Calculated properties

formula	symmetry	system	expt.	functional	remark	electron effective mass [m_0]
La2GeBr2	R-3m	-	-	HSE06+D3	-	0.39
Ta2O5	C2/m	-0.75% biaxial strain in the (010) plane	-	DFT-r2SCAN	doubtful: it relaxed to a cell whose proportions differ from the given one's by over 8%	0.74
C2Cl16Si6	P-1	-	-	r2SCAN+D3(BJ)-ATM	doubtful	1.44
rock-salt BaO	Fm-3m	-	BaO (phase not stated): electron mass = 0.59 m_e (600 K, Hall mobility)	DFT-HSE06	-	0.49
Sn2ZrS6	P-3m1	-	-	r2SCAN+rVV10	-	0.66
delafossite AgAlO2	R-3m	-0.75% uniaxial strain along [11-20]	-	DFT-PBEsol	-	0.50
NbAlPb2O6	Fm-3m	-	-	optB88-vdW	doubtful	0.59
C30H20OS	P-1	-	-	r2SCAN+D3(BJ)	-	2.36
CdMg3O4	Pmmm	-	-	DFT-PBEsol	-	0.27
C3H3BrN2S3	P2_1/m	-1.5% isotropic strain within the (001) plane	-	r2SCAN+rVV10	doubtful	3.37
Sn2ZrS4Se2	Cm	ε_[010] = +0.8%, uniaxial	-	TASK	-	0.77
TaGaO4	P1	-	-	DFT-PBEsol	-	2.68
Sr4As2ClBr	P-1	at 3 gigapascals	-	DFT-PBEsol	doubtful: the gap is so narrow that the bands may be inverted	0.25
MgPb4Se4Te	R3m	-	-	DFT-PBEsol	doubtful: the gap is so narrow that the bands may be inverted	0.10
In2WO6	C2/m	-	-	DFT-PBEsol	-	0.28
CdAg3KC6N6	P312	+1.5% isotropic strain within the (0001) plane	-	DFT-PBEsol	-	0.53